We ran TASK on AlIn2As3 (space group Cc) (+2% biaxial strain parallel to (010)) and found that its computed lowest direct bandgap is 1.265 eV. We ran PBE+D3(BJ) on Al2SSe2 (space group P3m1) (at 3 gigapascals) and found that its computed lowest direct bandgap is 1.264 eV. When SnCd4SiO8 (space group I-4) is calculated with HSE06@PBE, the computed lowest direct bandgap is 2.475 eV. When Mo2SeTe3 (space group P3m1) (at 4 gigapascals) is calculated with GW (G₀W₀@PBE) (remark: doubtful: the step to a band edge, which was taken from another method's bands, may not hold here), the computed lowest direct bandgap is 1.121 eV.